formula; symmetry; system; functional; remark; result
SnO2; P3121; -; r2SCAN+D3(BJ); doubtful; directionally averaged hole effective mass (harmonic mean) 3.405 m₀
ordered Sn0.5Si0.5O2; C2; ε_biax = -1.2% in the (010) plane; mBJ; -; directionally averaged hole effective mass (harmonic mean) 4.375 m₀
Zn3SO2; Cmc21; ε_biax = +0.5% in the (001) plane; PBE; -; "directionally averaged hole effective mass (harmonic mean) 0.471 m₀; elastic strain energy 0.369 meV/atom; mean in-plane normal stress in the tension-positive convention 0.893 GPa"
ordered Sc0.5In0.5N; P3m1; -; r²SCAN; doubtful; directionally averaged hole effective mass (harmonic mean) 0.571 m₀
Zr2PbSiO8; I-4; -; PBE+U; doubtful; directionally averaged hole effective mass (harmonic mean) 2.749 m₀
thortveitite-type In2Ge2O7; -; uniaxially strained by +2% along [010]; PBEsol; -; "directionally averaged hole effective mass (harmonic mean) 1.301 m₀; elastic strain energy 1.286 meV/atom; uniaxial stress σ (positive in tension) 1.739 GPa"
LiBiTeO6; Imma; -; r²SCAN; -; directionally averaged hole effective mass (harmonic mean) 3.176 m₀
InBGaAl2N5; R3m; -; r²SCAN; -; directionally averaged hole effective mass (harmonic mean) 0.696 m₀
ordered TlCl0.5Br0.5; P4/mmm; -; PBE; -; directionally averaged hole effective mass (harmonic mean) 0.356 m₀
ordered ScIn0.5Ga0.5O3; R3; -; LDA; -; directionally averaged hole effective mass (harmonic mean) 2.109 m₀
LaAlO3; Imma; at p = 2 GPa; PBE+D3; -; directionally averaged hole effective mass (harmonic mean) 1.581 m₀
ordered MoSe1.75Te0.25; Pm; ε_biax = +4.5% in the (001) plane; r2SCAN+rVV10; -; directionally averaged hole effective mass (harmonic mean) 0.698 m₀
PtSe2; -; sheet, uniaxially strained in-plane by -2.4%, normal to a shortest lattice vector; PBEsol; -; "directionally averaged hole effective mass (harmonic mean) 1.620 m₀; elastic strain energy 4.928 meV/atom; uniaxial stress (tension positive) -1.637 N/m"
ordered Ge0.25Si0.75O2; C2/m; -; PBEsol; -; "directionally averaged hole effective mass (harmonic mean) 1.282 m₀; VRH shear modulus G 186.6 GPa; polycrystalline Young's modulus (Hill) 456.8 GPa; Poisson's ratio (Voigt–Reuss–Hill average) 0.224; longitudinal wave speed cL in a polycrystal 10.46 km/s"
Sr2SnZrO6; Fm-3m; -; WC; -; directionally averaged hole effective mass (harmonic mean) 1.221 m₀
CuGaW2O8; P2; biaxially strained by +1.5% in the (100) plane, cell otherwise fixed; PBEsol; doubtful; directionally averaged hole effective mass (harmonic mean) 3.215 m₀
ScInO3; Cm; -; LDA; -; directionally averaged hole effective mass (harmonic mean) 2.634 m₀
ordered RuGe0.25Si0.75; P21; -; r²SCAN; doubtful: the gap is so narrow that the bands may be inverted; directionally averaged hole effective mass (harmonic mean) 1.130 m₀
SiO2; P6222; +1.5% uniaxial strain along [1-100]; r²SCAN; doubtful; directionally averaged hole effective mass (harmonic mean) 2.463 m₀
TaVMoO8; Cm; biaxially strained by -4.5% in the (100) plane, cell otherwise fixed; PBEsol; -; "directionally averaged hole effective mass (harmonic mean) 2.043 m₀; elastic strain energy 70.96 meV/atom; mean in-plane normal stress in the tension-positive convention -20.82 GPa"
In2TeS; Cm; -; PBE; -; "directionally averaged hole effective mass (harmonic mean) 0.885 m₀; ΔE vs. Pmn21 order -3.039 meV/atom"
HfZr4O10; R-3m; at 20 GPa; r²SCAN; -; directionally averaged hole effective mass (harmonic mean) 0.711 m₀
AlB2N3; P63/mmc; -; PBEsol+D3(BJ); -; directionally averaged hole effective mass (harmonic mean) 2.103 m₀
CdHg2Te3; C2; +0.75% uniaxial strain along [100]; PBE+D4; -; directionally averaged hole effective mass (harmonic mean) 0.553 m₀